| Compound | Symmetry | System | Method | Remark | Result |
|---|---|---|---|---|---|
| ZnGaInO₄ | P2/m | interstitial nitrogen (Nᵢ), with its cations ordered, net spin 1 μB at charge +2 and 2 μB at charge +1, in a metastable form at charge +2 | DD-r²SCAN | one charge is never the lowest (negative U); such values missed their lab check | effective harmonic phonon energy of the q = +2 potential energy curve in the +2/+1 configuration coordinate diagram 28 meV; Franck–Condon shift d_FC in charge state +1, from the geometry of charge state +2 2.00 eV; Huang–Rhys factor in charge state +1, starting from the geometry of charge state +2 53; effective harmonic phonon energy of the q = +1 potential energy curve in the +2/+1 configuration coordinate diagram 35 meV; luminescence band width at 0 K for capture of an electron by the defect with charge +2 0.39 eV |
| amorphous SiO₂ surface bearing 4.1 OH groups per nm² | - | reaction O-H* + Mo(cht)(CO)3 → O-Mo(CO)3(cht·H)* (Mo(cht)(CO)3 = tricarbonyl(cycloheptatriene)molybdenum) at a full inhibitor layer of acetic acid (bound by AcOH + OH* → C2H3O2* + H2O; 3.4 per nm²), less one molecule per cell,, 1.45 nm² cell, gas at 10 Pa | transition-state theory on ωB97M-V//r²SCAN+rVV10 | not checked against measurements; one patch of a glass that a learned potential made; the product can fall back, so it assumes a further step that takes 1 s; the slab has a lower form; with estimated vibrations | log10 of the net rate per site in s⁻¹ at 150 °C, ignoring competing reactions -10.0; log10 of the net rate per site in s⁻¹ at 250 °C, ignoring competing reactions -10.2; log10 of the net rate per site in s⁻¹ at 350 °C, ignoring competing reactions -10.8 |